Cs2RbPbF6 (space group R-3m, rhombohedral) by r2SCAN → energy above hull 40 meV/atom, cohesive energy 3.71 eV/atom, density 4.57 g/cm³, formation energy with spin-orbit coupling -2.660 eV/atom
Rb3Np2O5F2 (space group I4/mmm) by r2SCAN → energy above hull 49 meV/atom, cohesive energy 5.32 eV/atom, density 6.43 g/cm³
Ba4CrAs4 (space group P4_2/nmc, tetragonal) by r2SCAN+rVV10 → energy above hull 75 meV/atom, cohesive energy 3.88 eV/atom, density 4.99 g/cm³
CuMg30NiO32 (space group P4/mmm) by r2SCAN+U → energy above hull 10 meV/atom, density 3.81 g/cm³